Calculations on intermetallic Ca2CdBi2 (space group #6) (temperature: 300) with Boltzmann equation in r²SCAN+rVV10 yield a r2SCAN+vdW average phonon linewidth-to-frequency ratio at room temperature of 3.5 % and a coherence fraction κ_C/(κ_P + κ_C) at room temperature in vdW-corrected r2SCAN of 35 %.

Calculations on Cs2Si2Te2S3 (space group P213) (temperature: 300) with Boltzmann equation in r²SCAN+rVV10 yield a r2SCAN+vdW average phonon linewidth-to-frequency ratio at room temperature of 8.1 %.

Calculations on GeHfTe4 (space group #31) (temperature: 300) with Boltzmann equation in r²SCAN+rVV10 yield a r2SCAN+vdW average phonon linewidth-to-frequency ratio at room temperature of 1.3 % and a proportion of κ_L due to wave-like phonon tunnelling at room temperature (Boltzmann equation, r2SCAN) of 3.31 %.

Calculations on MgZn3N2I2 (space group Pbca) (temperature: 300) with Boltzmann equation in r²SCAN+rVV10 yield a r2SCAN+vdW average phonon linewidth-to-frequency ratio at room temperature of 7.6 % and a coherence fraction κ_C/(κ_P + κ_C) at room temperature in vdW-corrected r2SCAN of 54 %.

With Boltzmann equation in r²SCAN+D4, we obtain for the platinum aluminum vanadium telluride PtAl2V2Te7 (space group #156) (temperature: 300) a r2SCAN+vdW average phonon linewidth-to-frequency ratio at room temperature of 0.5 % and a proportion of κ_L due to wave-like phonon tunnelling at room temperature (Boltzmann equation, r2SCAN) of 0.00 %.

With Boltzmann equation in r²SCAN+rVV10, we obtain for Tl2SrSb4Si4O20 (space group P-31m) (temperature: 300) a r2SCAN+vdW average phonon linewidth-to-frequency ratio at room temperature of 1.3 %.